Simulation summary

compound  space group  case  functional  remark  A(⁹¹Zr) principal value (smallest in magnitude) [MHz]  ⁹¹Zr hyperfine interaction tensor eigenvalue of second-largest magnitude [MHz]  largest-magnitude principal value of the ⁹¹Zr hyperfine tensor [MHz]
monoclinic ZrO2  P21/c  Ge on Zr's site next to Ge on Zr's site, charge +1, spin 1/2, about Ci symmetry, nucleus: Zr with 7 O at 2.05 to 2.30 Å, 4.52 Å from the atom with the most spin, mean of 2 alike  HSE06  the isotropic part is numerically unsure by about 3 MHz; the isotropic part lacks core polarization  -0.38  -0.41  -0.84
ordered Hf0.5Zr0.5O2  Pc, no. 7  Ga_Hf-Ti_Hf complex, polar orthorhombic phase, Hf and Zr in alternate (001) planes, charge 0, spin 1/2, about C1 symmetry, nucleus: Zr with 7 O at 2.03 to 2.25 Å, 2.18 Å from the atom with the most spin  HSE06  hardly checked against measurements for such a metal; a lower, rearranged state exists; the isotropic part is numerically unsure by about 3 MHz; the isotropic part lacks core polarization  4.90  5.74  6.18